Task: estimate the HSE06 with spin-orbit coupling where it matters, at 300 K result for CH3NH3TlGe2Cl6 (P1, No. 1) (carriers: holes).
Answer: hole density-of-states effective mass (HSE06) 0.78 m0

Q: What does HSE06 with spin-orbit coupling where it matters, at 300 K give for MgCd2Se3 (Cmc21) (carriers: holes)?
A: The hole density-of-states effective mass (HSE06) is 1.19 m0.

Task: estimate the HSE06 with spin-orbit coupling where it matters, at 300 K result for BeZnMg2Te4 (Pmn2_1, No. 31) (carriers: holes).
Answer: hole density-of-states effective mass (HSE06) 0.60 m0

Q: What does HSE06 with spin-orbit coupling where it matters, at 300 K give for Be3ZnMgSe3S2 (Cmc2_1, No. 36) (carriers: holes)?
A: The hole density-of-states effective mass (HSE06) is 1.21 m0.

Q: What does HSE06 with spin-orbit coupling where it matters, at 300 K give for Mg3ZnO4 (I4/mmm) (carriers: holes)?
A: The hole density-of-states effective mass (HSE06) is 3.12 m0.

Task: estimate the HSE06 with spin-orbit coupling where it matters, at 300 K result for ordered Cd0.5Zn0.5SiAs2 (I-4, No. 82).
Answer: hole density-of-states effective mass (HSE06) 0.43 m0

Q: What does HSE06 with spin-orbit coupling where it matters, at 300 K give for ordered Ga0.25Al0.75N (Cmcm, No. 63)?
A: The hole density-of-states effective mass (HSE06) is 2.27 m0.

Task: estimate the HSE06 with spin-orbit coupling where it matters, at 300 K result for ordered CaMg1.5Zn0.5AsP (Pm, No. 6) (carriers: holes).
Answer: hole density-of-states effective mass (HSE06) 0.58 m0

Task: estimate the HSE06 with spin-orbit coupling where it matters, at 300 K result for Ag2SrGeS4 (I222, No. 23) (carriers: holes).
Answer: hole density-of-states effective mass (HSE06) 0.46 m0

Task: estimate the HSE06 with spin-orbit coupling where it matters, at 300 K result for BeZn3Se4 (P-4m2, No. 115).
Answer: hole density-of-states effective mass (HSE06) 0.50 m0

Q: What does HSE06 with spin-orbit coupling where it matters, at 300 K give for BeCaPF (R-3m, No. 166) (carriers: holes)?
A: The hole density-of-states effective mass (HSE06) is 1.67 m0.

Task: estimate the HSE06 with spin-orbit coupling where it matters, at 300 K result for Ga3AlN4 (Cmc21) (carriers: holes).
Answer: hole density-of-states effective mass (HSE06) 2.08 m0

Task: estimate the HSE06 with spin-orbit coupling where it matters, at 300 K result for AgTmSe2 (Pnma, No. 62) (remark: without spin-orbit coupling).
Answer: hole density-of-states effective mass (HSE06) 1.69 m0

Task: estimate the HSE06 with spin-orbit coupling where it matters, at 300 K result for Pb4Ca2SrS7 (P1, No. 1).
Answer: hole density-of-states effective mass (HSE06) 0.93 m0